{"formula": "clean In0.5Ga0.5As(110) surface", "case": "O atom (bonded to C, and to Ga of the surface) of intact adsorbed acetic acid, coverage 0.69 per nm²", "xc": "PBEsol ΔSCF on r2SCAN+rVV10 geometries", "remark": "not checked against measurements; the alloy is an ordered stand-in; less sure, as electrons probably drifted into a level that the hole pulls down", "O 1s core-level shift (CLS) from the line of O bound to C in gas-phase AcOH [eV]": -0.59}
{"formula": "Si3Ge (P-4m2) with Be on 6.25% of the Ge sites (7.5×10²⁰ cm⁻³)", "case": "ordered alloy, periodic array of neutral dopants, at the undoped r2SCAN lattice, no spin-orbit coupling", "xc": "HSE06 on r2SCAN geometries", "remark": "not checked against measurements", "root-mean-square matrix element for hole scattering by dopants, multiplied by the cell volume, at wavevector transfer 0.57 Å⁻¹ and 0.32 eV from the band edge [eV Å³]": 120}
{"formula": "8-formula-unit SrZrO3 perovskite supercell with 1 Ta substituted for Zr and 1 N for O", "case": "lowest arrangement found, stress-free, space group P1, pseudocubic axes a ≤ b ≤ c", "xc": "DFT (PBEsol)", "remark": "the same calculation in PBEsol on the r2SCAN+rVV10 structure missed its lab check", "optical relative permittivity parallel to a": 4.77, "ion-clamped dielectric constant along b": 4.79, "optical dielectric constant along the c axis": 5.02}
{"formula": "the reaction CHCC* → CH* + C2* on Si/Ti-terminated Ti5Si3(0001)", "xc": "harmonic transition-state theory on optB88-vdW//rev-vdW-DF2", "remark": "the same calculation in rev-vdW-DF2 missed its lab check on barriers; the program warned about an electronic state; an adsorbed atom has sunk below the surface", "log10 of the reverse rate constant in s⁻¹ at 300 °C, per site at unit coverages": -13.6}
{"formula": "hafnon (HfSiO4)", "case": "Al–vacancy complex (Al_Si–V_O), charge 0, spin 1/2, about Cs symmetry", "xc": "DD-PBE0 on HSE06 geometries", "net unpaired spin on all aluminum atoms combined [electrons]": 0.41, "net unpaired spin on all hafnium atoms combined [electrons]": 0.27, "net unpaired spin on all oxygen atoms combined [electrons]": 0.31, "net unpaired spin on all silicon atoms combined [electrons]": 0.01}
{"formula": "gaseous SeBr4", "case": "name: selenium tetrabromide", "xc": "binary-encounter-Bethe (BEB) theory on G0W0 levels//ωB97X-D3(BJ)", "remark": "not checked against measurements", "total electron-impact ionization cross section Q_ion(70 eV) [Å²]": 21.7, "total electron-impact ionization cross section Q_ion(100 eV) [Å²]": 20.1, "total electron-impact ionization cross section Q_ion(200 eV) [Å²]": 14.8, "total electron-impact ionization cross section Q_ion(500 eV) [Å²]": 8.20, "total electron-impact ionization cross section Q_ion(1000 eV) [Å²]": 4.85}
{"formula": "(-111)-oriented monoclinic ZrO2 after surface hydroxylation (4.5 × 10¹⁴ OH/cm² in bridging sites)", "case": "N atom (bonded to H, C and Si, and to Zr of the surface) of intact adsorbed SiH2(NHtBu)2, coverage 0.75 per nm²", "xc": "r2SCAN on r2SCAN+rVV10 geometries", "remark": "a bond of the surface opens", "Q_Bader of N (ground state) [e]": -1.57, "Bader atomic charge q(N) in the core-hole final state, hole charge counted [e]": -1.39, "Bader electrons gained by the adsorbate upon core-hole creation (overestimates the charge transfer)": 0.21}
{"formula": "interstitial H in non-crystalline In-Si oxide of metal ratio In:Si = 5:1", "case": "155-atom sample no. 2", "xc": "DD-PBE0", "remark": "a learned potential made the glass; the activation energy is too high, to judge by measurements on In-Ga-Zn oxides", "percolation barrier for migration, referenced to the deepest site, charge +1 [eV]": 1.34}
{"formula": "HfZrO4", "sg": "Pc", "case": "Al on Hf's site next to Ti on Hf's site, polar orthorhombic phase, Hf and Zr in alternate (001) planes, charge 0, spin 1/2, about C1 symmetry, nucleus: O with 1 Ti at 1.84 Å, 1 Zr at 2.26 Å and 1 Hf at 2.37 Å, 2.77 Å from the atom with the most spin", "xc": "r2SCAN on HSE06 geometries", "remark": "a lower, rearranged state exists", "quadrupolar coupling constant χ of oxygen-17 [MHz]": 1.70, "∫(ρ↑ − ρ↓) dV over the atom's Voronoi cell [electrons]": 0.039}
{"formula": "amorphous In-Ga oxide (In:Ga = 1:5)", "case": "O atom (bonded to 3 Ga; 2.91 Å from the defect) at an O vacancy holding one H (charge -1; as H on metal; the missing O was bonded to 1 In and 2 Ga; nearest metals Ga at 1.3 Å, Ga at 1.8 Å, In at 2.4 Å, Ga at 3.1 Å and Ga at 3.6 Å)", "xc": "r2SCAN meta-GGA", "remark": "such values missed their lab check; a learned potential made the glass; the structure isn't a minimum in HSE06; it may ionize in a larger cell; metals trap two of the electrons, and in HSE06 such forms are almost never as stable as charge +1", "¹⁷O C_Q [MHz]": 5.74, "η (EFG)": 0.29}
{"formula": "bixbyite Y2O3", "case": "substitutional Ni on the Y site, on the Y site with 6 O neighbours at a mean 2.28 Å, net spin 2 μB at charge -1 and 1 μB at charge -2, in a metastable form at charge -1", "xc": "HSE06 hybrid DFT", "remark": "one vibration describes it poorly; the host also self-traps holes; from an extrapolated curve; such barriers missed their lab check, and real ones can be far lower", "classical hole capture barrier at charge -2 from the configuration coordinate diagram [eV]": 2.09}
{"formula": "reaction of H3O⁺(aq) with the InP model cluster In(OH)2(H2O)-PH2 that hydrolyzes the In–P bond", "case": "no further explicit waters, etchant at 1 mol/L, hydrolysis", "xc": "DLPNO-CCSD(T)/CBS//B3LYP-D4 plus ωB97M-V/SMD solvation", "remark": "this method missed its lab check; the change with temperature is unreliable; the metal has fewer neighbors than in many solids, so may react far more easily than its film; the metal may hold too few waters; with so few waters the barrier may be far off; ωB97M-V's barriers on metals are below measured ones", "log10 of the per-bond transition state theory rate in s⁻¹ at 80 °C in 1 M etchant": -4.8, "log10 of the per-bond transition state theory rate in s⁻¹ at 160 °C in 1 M etchant": -1.7}
{"formula": "gaseous Nb(NtBu)Cl2", "case": "name: (tert-butylimido)dichloroniobium", "xc": "binary-encounter-Bethe (BEB) theory on G0W0 levels//ωB97X-D3(BJ)", "remark": "not checked against measurements", "peak electron-impact TICS [Å²]": 25.4, "E(σ_max) for electron-impact ionization [eV]": 71}
{"formula": "InGaZnO4 (amorphous, low density, 5.24 g/cm³)", "case": "Zn atom (bonded to 5 O; to 4 O without the defect; 3.13 Å from the defect) at an O vacancy (charge 0; the missing O was bonded to 2 Ga and 1 Zn; nearest metals Ga at 1.3 Å, Ga at 1.5 Å, Zn at 3.1 Å, Ga at 3.9 Å and In at 3.9 Å)", "xc": "HSE06 on r2SCAN geometries", "remark": "such values missed their lab check; a learned potential made the glass", "nuclear quadrupole coupling constant C_Q of ⁶⁷Zn [MHz]": -26.1}
{"formula": "amorphous multicomponent oxide with In, Ga and Zn cations in a mole ratio of 1:2:1", "case": "O atom (bonded to 1 In, 1 Ga and 1 Zn; 2.78 Å from the defect) at an O vacancy holding two H (charge +2; as one H on metal and a hydroxyl; the missing O was bonded to 2 Ga and 1 Zn; nearest metals Ga at 1.6 Å, Zn at 2.7 Å, Ga at 2.8 Å, Ga at 2.8 Å and Ga at 3.1 Å)", "xc": "LAK on r2SCAN geometries", "remark": "such values missed their lab check; a learned potential made the glass", "¹⁷O C_Q [MHz]": 3.33}
{"formula": "beta-Ga2O3", "case": "Mg–Mg complex (Mg_Ga–Mg_Ga), charge +1, spin 3/2, on the Ga site with 6 O at a mean 2.00 Å and the Ga site with 6 O at a mean 2.00 Å, about C1 symmetry, nucleus: O with 2 Ga at 1.91 to 2.12 Å and 1 Mg at 2.15 Å, with the most spin", "xc": "r2SCAN on HSE06 geometries", "remark": "in a test radical the isotropic part was over 25% off the all-electron value", "isotropic hyperfine interaction with the oxygen-17 nucleus [MHz]": -31.5, "anisotropic part b of the ¹⁷O hyperfine interaction (A∥ = a_iso + 2b) [MHz]": -38.3}